formula	space group	functional	energy separation between the two highest valence bands [eV]
Rb$_{2}$YBiTe$_{4}$	P2/m, no. 10	r2SCAN+rVV10	0.00